Simulation summary

crystal, symmetry, system, theory, remark, result, measured
orthorhombic GeSnO₄(010), Cmmm, 6.6 Å slab, HSE06@PBE, -, ionization potential 9.04 eV, -
trigonal Ga₃InAs₂Sb₂(11-20), P3m1, 10.7 Å slab, PBE, -, surface energy 0.28 J/m², -
tetragonal MoWGeSi₃, P4mm, "In_Ge, 1 of 4 replaced", PBEsol, -, density of states within about 0.4 eV of the Fermi level 0.198 states/eV per atom, -
MoV₂O₈, -, "Sn_V (site 2 of 2) in a sheet, 1 of 6 replaced", HSE06, doubtful, calculated widest gap near the Fermi level 2.798 eV, -
cubic Fe(111), Fm-3m, 3.9 Å slab, PBEsol, doubtful, net magnetic moment 0.46 μB per atom, -
tetragonal FeTe, P4/nmm, "sheet, 1 layer", PET-OMat-S (machine-learned potential), doubtful: it includes the strain energy of another functional's geometry, formation energy -0.06 eV per atom, -
D019 CdMg₃, -, -, LDA, -, calculated band gap 0.00 eV, -
CoPt, -, "(11-20) film, about 8 Å thick ({110} on the underlying cubic axes), with Ir for the outermost Co", PBE, -, mean distance to the nearest neighbour 2.581 Å; height between the outermost atoms 6.886 Å; distance from a replaced site to the nearest atom of the rest of the film 2.515 Å, -
Sr2HfTiO6, P4/mbm, -, PBEsol, -, lattice constant a 5.601 Å; lattice constant c 8.026 Å; density 6.562 g/cm³; mean distance to the nearest neighbour 2.108 Å; mean distance from Ti to its 6 nearest neighbours 1.968 Å, -
α-Sn, -, -, RPBE, -, density of states within about 0.4 eV of the Fermi level 0.113 states/eV per atom; highest zone-centre vibration of the computed cell 169.8 cm⁻¹, -
monoclinic W₂SeTe₃, Pm, "Nb_W (site 2 of 4), doped with 6.25% niobium", r²SCAN+D3(BJ), -, density of states within about 0.4 eV of the Fermi level 0.243 states/eV per atom, -
PbSnSeTe, R3m, "(11-20) surface, 4.4 Å film", LDA, -, ionization potential 4.95 eV, -
Al2Cu, -, "(001) film, about 13 Å thick ({111} on the underlying cubic axes)", PBEsol, -, work function 4.20 eV, -
orthorhombic PtCoFe(100), Imm2, 3.9 Å slab, PBEsol, -, density of states within about 0.2 eV of the Fermi level 1.254 states/eV per atom; spin polarisation near the Fermi level -67.35 %; largest spin moment on one atom 2.987 μB, -
trigonal HfSTe, P3m1, "Sb_Te, 1 of 9 replaced", optB88-vdW, doubtful: it includes the strain energy of another functional's geometry, substitution energy 1.36 eV, -
trigonal S, P3₂21, "I_S, 1 of 27 replaced", PBE, -, net spin moment of the cell 0.999 μB; largest spin moment on one atom 0.178 μB, -
PtAsBr, P3m1, "sheet, 3 layers", PBE+D3(BJ), -, mean distance to the nearest neighbour 2.548 Å; height between the outermost atoms 14.95 Å; mean spacing of the layers 5.951 Å, -
Ge₂TeSe, -, two-dimensional (2D) nanosheet, PET-MAD-S 1.6 (machine-learned potential), doubtful: it relaxed to a cell whose proportions differ from the given one's by over 8%, formation energy -0.04 eV per atom, -
TiPS3, R-3, -, PBE+D3(BJ), -, lattice constant a 5.870 Å; lattice constant c 18.21 Å; density 3.208 g/cm³; mean distance to the nearest neighbour 2.149 Å; mean spacing of the layers 6.071 Å, -
hexagonal Rh₆LuLaB₄, P6/mmm, "neutral V_B (site 2 of 2), 36-atom host supercell, chemical potentials taken from the elemental phases", PBE, -, formation energy 0.69 eV, -
rhombohedral LiF₂H, R-3m, "O_F, 1 of 16 replaced", HSE06, -, calculated widest gap near the Fermi level 6.172 eV; calculated gap between filled and empty levels 2.076 eV; net spin moment of the cell 1 μB; largest spin moment on one atom 0.763 μB, -
ferroelectric NbLiO₃, -, -, GW (G0W0@PBE), -, calculated band gap 5.01 eV, "band gap = 4.2 eV (trigonal, single crystal)"
6H-SiC, P63mc, "neutral C vacancy (site 1 of 3), 48-atom cell", PBEsol, -, mean outward shift of the defect site's first shell of neighbours 0.035 Å; largest shift of a host atom 0.060 Å, -
monoclinic InSc₃N₄, C2/m, "Sn_In, 1 of 6 replaced", PBE, -, lattice constant a 14.05 Å; lattice constant b 3.230 Å; lattice constant c 10.65 Å; mean distance from the doped site to its 6 nearest neighbours 2.256 Å; change in volume per atom -0.276 %, -
monoclinic La₂Li₆C₂SeS, Cm, -, PBE, -, density 4.071 g/cm³; mean distance to the nearest neighbour 2.373 Å; lattice constant a 15.12 Å; lattice constant b 3.988 Å; lattice constant c 6.912 Å; β of the conventional cell 117.2 °, -
rhombohedral Al₅P₃N₂(11-20), R3m, 7.2 Å slab, PBEsol, -, calculated smallest direct gap 1.615 eV, -
Sc3AlN4, Pm-3m, -, MACE-MPA-0+D3(BJ) (machine-learned potential), doubtful: the cell and its end members may not have kept one structure, energy of mixing from ScN and AlN in the Fm-3m structure 128.0 meV/atom, -
tetragonal Zr₂LaKO₆, I-42m, -, PBEsol, -, mean electron effective mass 3.17 electron masses, -
monoclinic Pt₂SnS₃Se₃, Cm, "two-dimensional (2D) nanosheet, 1L", PBE+D3(BJ), -, mean distance to the nearest neighbour 2.450 Å; height between the outermost atoms 2.961 Å; lattice constant a 3.660 Å; lattice constant b 18.94 Å, -
monoclinic SnSi₃(110), C2/m, H-terminated 11.6 Å slab, r2SCAN, -, ionization potential 4.94 eV, -
hexagonal CuCaP(11-20), P6₃/mmc, 6.1 Å slab, PBE, -, ionization potential 4.14 eV, -
monoclinic AlGa₃O₆, Cm, "N_O (site 2 of 6), 1 of 18 replaced", PBE, -, substitution energy 4.29 eV, -